Computed values

According to r²SCAN, Ca₂P₂Se₆ (P2₁/c) (species: Se) has an energy cost of selenium loss to the elemental solid of 0.32 eV per Se atom and a first-stage gravimetric selenium release capacity of 51.3 %.

At the r2SCAN+rVV10 level, spinel Y₂CdSe₄ shows an energy cost of selenium loss to the elemental solid of 1.43 eV per Se atom and a first-stage gravimetric selenium release capacity of 13.0 %.

At the r2SCAN+rVV10 level, cubic Na3SbSe4 (I-43m) shows an energy cost of selenium loss to the elemental solid of 0.09 eV per Se atom and a first-stage gravimetric selenium release capacity of 15.6 %.

According to r2SCAN+rVV10, magnesium aluminum selenide (MgAl₂Se₄) (R3̄m) (species: Se) has an energy cost of selenium loss to the elemental solid of 1.70 eV per Se atom and a first-stage gravimetric selenium release capacity of 60.1 %.

According to r2SCAN+rVV10, indium gallium selenide (InGaSe₃) (R3m) (remark: the crystal is unstable) has an energy cost of selenium loss to the elemental solid of 0.71 eV per Se atom.

According to r2SCAN+rVV10, K2CuNbSe4 (Fddd) has an energy cost of selenium loss to the elemental solid of 0.86 eV per Se atom and a first-stage gravimetric selenium release capacity of 11.5 %.

At the r²SCAN level, scandium indium selenide (ScInSe₂) (R3̄m) (remark: the crystal is unstable) shows an energy cost of selenium loss to the elemental solid of 1.04 eV per Se atom.

According to r²SCAN, rubidium yttrium copper selenide (RbY₂CuSe₄) (Cmcm) has an energy cost of selenium loss to the elemental solid of 0.86 eV per Se atom and a first-stage gravimetric selenium release capacity of 6.1 %.

At the r2SCAN+rVV10 level, Rb₃Nb₂AsSe₁₁ (Cc) shows an energy cost of selenium loss to the elemental solid of 0.20 eV per Se atom and a first-stage gravimetric selenium release capacity of 20.3 %.

According to r2SCAN+rVV10, La₃ThPSe₅ (P2₁/m) (remark: the crystal is unstable) has an energy cost of selenium loss to the elemental solid of 1.46 eV per Se atom.